Calculated properties

Calculations on the (110) face of NbWGe<sub>4</sub> (C2/m, no. 12) (film 12.4 angstroms in thickness) with DFT-LDA yield an average DOS within approximately ±0.2 eV of the Fermi level of 0.488 states/eV per atom. With GGA-PBEsol, we obtain for B substituting for C (site 2 of 3) in Sn2Ge7C3 (Cm) (1 in 9) (remark: doubtful: it relaxed to a cell whose proportions differ from the given one's by over 8%) an average DOS within approximately ±0.4 eV of the Fermi level of 0.089 states/eV per atom.